formula & space group & case & theory & remark & result \\
\hline
a-SiO$_{2}$ with an OH site density of 4.1 sites/nm² & - & inhibitor layer of butylphosphonic acid (bound by BuPO3H2 + OH* → PC4H10O3* + H2O), 1.45 nm² supercell & HSE06-D3(BJ)//r²SCAN+rVV10 & r2SCAN+rVV10 missed its lab check on layers' densities and losses; one patch of a glass that a learned potential made; the reference surface relaxed to a lower form; the slab has a lower form & reaction energy per added molecule (from 0 to 0.7 per nm²) -1.05 eV; reaction energy per added molecule (from 0.7 to 1.4 per nm²) -0.67 eV; reaction energy per added molecule (from 1.4 to 2.1 per nm²) -0.65 eV; reaction energy per added molecule (from 2.1 to 2.8 per nm²) -1.03 eV; reaction energy per added molecule (from 2.8 to 3.4 per nm²) -0.71 eV; reaction energy per added molecule (from 3.4 to 4.1 per nm²) 0.30 eV \\
gaseous dimethylzinc (ZnMe2) & - & Zn atom (bonded to 2 C), free molecule & r²SCAN on r²SCAN+rVV10 geometries & - & Bader charge of Zn (ground state) 0.77 e; Bader charge of Zn (with the core hole, counting its charge) 1.36 e \\
elementary step CH$_{3}$Cl* + * → CH$_{3}$* + Cl* on Rh(211) & - & - & optB88-vdW//rev-vdW-DF2 & not checked against measurements & reaction energy (each species adsorbed separately) -1.52 eV \\
reaction Ru(acac)3(g) + 2 AlH3(N(CH3)3)(g) → Ru(s) + 2 AlH2(acac)(g) + Hacac(g) + 2 N(CH3)3(g) + 1/2 H2(g) & - & Hacac: acetylacetone (enol), acac: acetylacetonate & optB88-vdW//rev-vdW-DF2 & this method missed its lab check, putting depositions too far uphill & electronic reaction energy -2.96 eV; reaction free energy with each gas at 1 bar (200 °C) -4.96 eV; reaction free energy with each gas at 1 bar (300 °C) -5.35 eV; reaction free energy with each gas at 1 bar (400 °C) -5.74 eV \\
amorphous Ga-Zn mixed oxide with a molar Ga-to-Zn ratio of 1:2 & - & Ga atom (bonded to 4 O; 3.74 Å from the defect) at interstitial H (charge -1; as a hydroxyl; nearest metals Zn at 2.4 Å, Ga at 2.4 Å, Zn at 2.4 Å, Zn at 2.7 Å and Zn at 2.7 Å) & HSE06 on r²SCAN geometries & such values missed their lab check; a learned potential made the glass; metals trap two of the electrons, and in HSE06 such forms are almost never as stable as charge +1 & quadrupole coupling C_Q of ⁷¹Ga -9.7 MHz \\
adsorbed SiCl$_{4}$ on Mo(321) & - & - & r²SCAN+rVV10//rev-vdW-DF2 & the same calculation in rev-vdW-DF2 missed its lab check on binding energies; some starts fell apart, so it may be short-lived & harmonic free energy of adsorption at 10 Pa (200 °C) 0.27 eV; harmonic free energy of adsorption at 10 Pa (300 °C) 0.50 eV; harmonic free energy of adsorption at 10 Pa (400 °C) 0.72 eV \\
reduced-density amorphous InGaZnO$_{4}$ (ρ = 4.75 g cm⁻³) & - & 9 O atoms (those within 4 Å of the defect) at an O vacancy (charge +2; the missing O was bonded to 2 In and 1 Zn; nearest metals In at 2.5 Å, Zn at 2.6 Å, In at 2.7 Å, Ga at 3.3 Å and Ga at 3.6 Å) & r²SCAN & not checked against measurements; a learned potential made the glass; the structure isn't a minimum in HSE06; includes a lasting rearrangement of the glass; without the cell's charged background, about 0.2 eV higher per unit of positive charge & mean initial-state O 1s binding-energy shift (relative to the same atoms without the defect) 0.19 eV \\
phi-AgIn$_{2}$ & - & - & RPBE & not checked against measurements & Fermi surface area summed over both spins 29.5 Å⁻²; mean Fermi velocity 11.5 ×10⁵ m/s; density of states at the Fermi level 0.429 states/(eV atom) \\
silicon-I & - & tantalum at an interstitial site, charge 0, spin 1/2, about C3v symmetry, nucleus: Si with 4 Si at 2.35 to 2.48 Å and 1 Ta at 2.73 Å, 2.73 Å from the atom with the most spin, mean of 3 alike & PBEsol on HSE06 geometries & sensitive to the k-mesh; the isotropic part lacks core polarization & isotropic ²⁹Si hyperfine coupling a -4.98 MHz; axial ²⁹Si hyperfine coupling b (A∥ = a + 2b) -7.02 MHz \\
a Si dangling bond (backed by three Si) near the interface of Al2O3 on Si(001) & - & 0.5 Å into the Si from interface 2, the lower (001) face of Si against Al2O3, total charge 0, reaction: Si• + H2 → Si-H + H & r²SCAN & one path at one site in one model; the released atom ends up bonded, not free; the same calculation in HSE06 missed its lab check & forward barrier 0.98 eV; reverse barrier 0.94 eV; reaction energy (final less initial state) 0.04 eV \\
aqueous reaction between HF and SiH$_{3}$-H that breaks the Si–H bond & - & microsolvated by 3 extra waters, 1 mol/L etchant, associative route & PBE0-D3(BJ)/SMD//B3LYP-D4 & this method missed its lab check; in ωB97M-V/SMD it lies below a neighboring minimum, so is no barrier from that side & Gibbs energy of the first transition state relative to the separated reactants (Si-F forms and 2 H transfers, 25 °C) 79.7 kJ/mol; Gibbs energy of the second transition state relative to the separated reactants (Si-H breaks and H transfer, 25 °C) 68.9 kJ/mol \\
a-In–Ga–Zn–O with cation ratio In:Ga:Zn = 2:1:3 & - & nearest metal to an H on metal at an O vacancy holding one H (charge -1; with two electrons trapped on metals) & HSE06 ΔSCF on r²SCAN geometries & not checked against measurements; a learned potential made the glass; some sites may ionize in a larger cell; some sites include a lasting rearrangement of the glass; most sites are probably less stable than at charge +1 & scatter (1σ) of the core-level Zn 2p binding-energy shift (over 5 sites where that is Zn) 0.29 eV \\
disilicon dinitride oxide (Si$_{2}$ON$_{2}$) & Cmc2$_{1}$ & molybdenum at an interstitial site & DD-RSH-CAM & a lower state may be missing; less sure for a partly filled d or f shell; the host's gap may be too wide; this method missed its lab check & transition level above valence band (+3/+2) 1.54 eV; transition level below conduction band (+3/+2) 6.57 eV; transition level above valence band (+2/+1) 3.52 eV; transition level below conduction band (+2/+1) 4.59 eV; transition level above valence band (+1/-1) 5.65 eV; transition level below conduction band (+1/-1) 2.46 eV \\
WAl$_{5}$ & P6$_{3}$22 & (10-12) facet, outer planes as cut: Al2/Al2/AlW/Al2 at depths of 0.0/0.5/1.0/1.5 Å & optB88-vdW//rev-vdW-DF2 & not checked against measurements & work function 4.4 eV \\
adsorbate-free amorphous HfO$_{2}$ & - & reaction Hf* + ZrCl4(g) → [1 Zr in Hf's place]* + HfCl4(g) at a top Hf atom (originally bonded to 5 O), 1.19 nm² surface cell & ωB97M-V//r²SCAN+rVV10 & not checked against measurements; one patch of a glass that a learned potential made & reaction energy of the conversion -0.04 eV \\
polar orthorhombic (Pca21) Hf$_{0.5}$Zr$_{0.5}$O$_{2}$ with Gd on 12.5% of the cation sites and Ta on 12.5% of the cation sites & - & cell and ions relaxed to zero stress, single Hf$_{12}$Zr$_{12}$Gd$_{4}$Ta$_{4}$O$_{64}$ SQS cell, single-domain state, 1 along the long axis, 3 along P measured from the fluorite phase & r²SCAN & not checked against measurements & elastic constant C11 301 GPa; elastic constant C22 373 GPa; elastic constant C33 358 GPa; elastic constant C23 120 GPa; elastic constant C13 86 GPa; elastic constant C12 117 GPa \\
a-In–Ga–Zn–O with cation ratio In:Ga:Zn = 1:4:1 & - & O atom (bonded to 3 Ga; 1.62 Å from the defect) at interstitial H (charge +1; as a hydroxyl; nearest metals Ga at 2.4 Å, Ga at 2.6 Å, In at 2.6 Å, Ga at 2.8 Å and Ga at 2.9 Å) & LAK on r²SCAN geometries & such values missed their lab check; a learned potential made the glass; includes a lasting rearrangement of the glass & quadrupole coupling C_Q of ¹⁷O 4.02 MHz \\
zinc blende SiGe & - & hydrogen at an interstitial site paired with oxygen at an interstitial site, an ordered alloy, charge 0, spin 1/2, about Cs symmetry, nucleus: Ge with 3 Si at 2.38 to 2.39 Å and 1 O at 2.60 Å, with the most spin & HSE06 & this charge is never the stable one; the isotropic part lacks core polarization & isotropic ⁷³Ge hyperfine coupling a -121 MHz; axial ⁷³Ge hyperfine coupling b (A∥ = a + 2b) -23.1 MHz \\
reaction of [Cd(H$_{2}$O)$_{7}$]²⁺ with C$_{2}$H$_{7}$NO in water to give [Cd(C$_{2}$H$_{7}$NO)(H$_{2}$O)$_{4}$]²⁺ and 3 H$_{2}$O & - & ligand, in any protonation state: ethanolamine & ωB97M-V/SMD//B3LYP-D4 with 12 explicit outer waters & this method missed its lab check; the method's mean absolute error on like measurements is 1.8 log units & log10 of the binding constant at 25 °C 4.7; standard Gibbs energy of reaction at 25 °C -26.9 kJ/mol \\
aqueous [MoO(OH)3(H2O)] & - & distorted trigonal bipyramidal, doublet & ωB97M-V/SMD//B3LYP-D4 with no outer waters & - & Wiberg bond order from Mo to oxo 1.79; lowest Wiberg bond order from Mo to hydroxide 0.72; highest Wiberg bond order from Mo to hydroxide 0.76; Wiberg bond order from Mo to water 0.29 \\
dissociative electron attachment to gas-phase SO$_{3}$ yielding SO$_{2}$⁻ + O & - & - & ωB97M-V//ωB97X-D3(BJ) & not checked against measurements & thermochemical threshold energy at 0 K 2.27 eV \\
clean Ge(100)-p(2×2) with buckled dimers & - & methylsilane adsorbed, at a gas pressure of 10 Pa, in a 1.28 nm² simulation cell & transition-state theory on HSE06-D3(BJ)//r²SCAN+rVV10 & not checked against measurements & log10 of the equilibrium fractional coverage by the intact molecule, ignoring reactions (250 °C) -5.6 \\
a-Al$_{2}$O$_{3}$ with an OH site density of 7.2 sites/nm² & - & MoO2Cl2 adsorbed on a full inhibitor layer of butylamine (bound by BuNH2 + OH* → C4H10N* + H2O; 3.6 per nm²), 1.11 nm² supercell & rev-vdW-DF2//r²SCAN+rVV10 & not checked against measurements; one patch of a glass that a learned potential made; the slab has a lower form & molecular adsorption energy (negative if bound) -0.77 eV \\
a shorted capacitor of polar (Pca21) Hf0.5Zr0.5O2 (001) between W(110) electrodes & - & 8 cation planes thick, ordered alloy, bcc W strained to fit the film, abrupt single-domain model, polarization counted from cubic fluorite & TASK on r²SCAN+rVV10 geometries & the same calculation in HSE06 missed its lab check & electron barrier (interface that the polarization points away from) 1.96 eV; electron barrier (interface that the polarization points toward) 2.27 eV; hole barrier (interface that the polarization points away from) 3.39 eV; hole barrier (interface that the polarization points toward) 3.08 eV \\
a-Si$_{3}$N$_{4}$ with 4.3 NH$_{2}$/nm² and 4.3 NH/nm² & - & reacted MoF6 (split into F5Mo (on N) and F (on Si)), adsorption density 0.86 nm⁻² & r²SCAN on r²SCAN+rVV10 geometries & one small patch, and a learned potential made the glass; the surface is metastable, as it has a lower form; other products may be lower & shift of the vacuum level by the adsorbate (relative to the adsorbate-free surface) 1.79 eV \\
a-In–Ga–Zn–O with cation ratio In:Ga:Zn = 3:1:2 & - & In atom (bonded to 5 O; 3.33 Å from the defect) at an O vacancy (charge +2; the missing O was bonded to 1 In, 1 Ga and 2 Zn; nearest metals Zn at 2.0 Å, Zn at 2.3 Å, In at 2.6 Å, Ga at 2.6 Å and In at 3.3 Å) & LAK on r²SCAN geometries & such values missed their lab check, which had only other elements; a learned potential made the glass & quadrupole coupling C_Q of ¹¹⁵In 247 MHz \\
third intermediate in the aqueous cleavage of the Si-N bond of Si(NH2)3-NHSiH3 (a cluster model of silicon nitride) by water (helped by NH4⁺) & - & 3 further explicit waters, etchant at 1 mol/L, associative path; at this point: adduct & ωB97M-V/SMD//B3LYP-D4 & - & Si-N Wiberg bond order (bond to the leaving group) 0.71; intrinsic atomic orbital charge on the central Si 1.73 e; intrinsic atomic orbital charge on the leaving N -1.20 e; Si-O Wiberg bond order (new bond) 0.87 \\
polar orthorhombic (Pca21) HfO2 with Al on 12.5% of the cation sites and Nb on 12.5% of the cation sites & - & stress-free, one quasi-random Hf24Al4Nb4O64 cell & r²SCAN+rVV10 & - & mean Bader charge of Al 2.60 e; mean Bader charge of Hf 2.73 e; mean Bader charge of Nb 2.88 e; mean Bader charge of O -1.36 e \\
the fcc Ir(111) / 7 atomic planes of Ta-terminated WC-type TaN(0001) / fcc Ir(111) junction & - & listed from the bottom up, matched at 16:13:16 surface cells, strained by up to 1.8%, each crystal's close-packed rows turned from the last one's by 14° then 14°, the two leads twinned & PBEsol + Landauer transport & the same calculation in r2SCAN missed its lab check on sharp joins of pure metals; an idealized interface & specific resistance 45.6 fΩ m²; mean electron reflection probability 98.9 %; Landauer conductance per area 0.02170 ×10¹⁵ S/m² \\
AlN(0001) with Al on-top site coverages θ(NH$_{2}$) = 0.75 and θ(NH$_{3}$) = 0.25 & - & band of the N-H stretch of hydrogen-bonded NH3 bonded to Al (the lower in wavenumber of 2 such; 3 modes per cell), cell area 1.0 nm² & r²SCAN+rVV10 & the slab has an unscreened polarization field & harmonic wavenumber (intensity-weighted mean) 2950 cm-1; harmonic wavenumber with D in place of H 2145 cm-1 \\
zinc blende aluminium phosphide & F-43m & chromium at an interstitial site & DD-RSH-CAM & a lower state may be missing; a further charge may be stable; this method missed its lab check & highest stable charge 2 e; lowest stable charge 0.00 e \\
addition RuO$_{4}$(g) + H$_{2}$(g) → RuO$_{2}$(OH)$_{2}$(g) & - & - & r²SCAN-D4//ωB97X-D3(BJ) & not checked against measurements & activation enthalpy at 298 K (from separated reactants, singlet path) 49.6 kJ/mol \\